Q: What does BEEF-vdW give for La3MnFeSb3O14 (R-3m) (remark: doubtful: it includes the strain energy of another functional's geometry)?
A: The formation enthalpy is -2.22 eV atom⁻¹.

Q: What does TM give for Y8GaSe4S3 (R-3m) (remark: doubtful: it includes the strain energy of another functional's geometry)?
A: The formation enthalpy is -1.86 eV atom⁻¹.